{"formula": "MnN₁₈Nb₃₅", "sg": "P1", "case": "(011̄) surface plane", "xc": "r²SCAN", "surface energy [J/m2]": 2.63}
{"formula": "CsCuNpS₃", "sg": "Cmcm", "xc": "HSE06", "calculated band gap [eV]": 2.01}
{"formula": "BeCa₂N₂", "sg": "I4/mmm", "xc": "r²SCAN", "density [g/cm³]": 2.69, "energy above competing phases [meV/atom]": -31, "cohesive energy [eV/atom]": 4.65}
{"formula": "As₂O₇W", "sg": "P3", "xc": "r²SCAN+U", "remark": "the crystal is unstable", "energy to give off O2 [eV per molecule]": 1.52}
{"formula": "NiPt₂Rh₃", "sg": "P4/mmm", "case": "(102) surface plane", "xc": "r²SCAN", "work function [eV]": 4.98}
{"formula": "Ga₂S₃ (digallium trisulfide)", "sg": "P4̄m2", "case": "phosphorus atom occupying a sulfur lattice site", "xc": "the study of a defect (r²SCAN+rVV10, along one configuration coordinate)", "width of the defect's emission band at half its height, at 300 K [eV]": 0.48, "defect's Huang-Rhys factor": 28.2}
{"formula": "Fe₅Ga₂Sb₂", "sg": "P4₂/m", "xc": "r²SCAN", "largest atomic moment [μB]": 2.84, "magnetisation [T]": 1.01, "size of the spin polarisation at Fermi level [%]": 1, "lead of parallel spins over the best other order [meV per magnetic atom]": 13}
{"formula": "CrIr₅Mn₅PdRh", "sg": "I4mm", "xc": "r²SCAN", "energy of formation [eV/atom]": -0.40}
{"formula": "BaCaTe₂", "sg": "P3̄m1", "xc": "r²SCAN+rVV10", "volume [Å³/atom]": 37.3}
{"formula": "Ge₃Ni₇", "sg": "Cmmm", "case": "(010) surface plane", "xc": "r²SCAN", "remark": "on (010), next to Ni", "barrier to splitting gaseous H2O in r2SCAN [eV]": 0.75, "barrier to splitting adsorbed H2O in r2SCAN [eV]": 1.24, "transition-state energy for splitting H2O in r2SCAN [eV]": 0.75}
{"formula": "Al₇Co₂Ga₃Zr₂", "sg": "I4mm", "case": "(001) surface plane", "xc": "r²SCAN", "adsorption energy of H by r2SCAN [eV]": -0.33, "adsorption energy of N by r2SCAN [eV]": -1.90, "adsorption energy of H less that of N by r2SCAN [eV]": 1.57}
{"formula": "YO(OH)", "sg": "I4/m", "xc": "r²SCAN", "density [g/cm³]": 3.35, "energy above competing phases [meV/atom]": 87, "cohesive energy [eV/atom]": 5.81}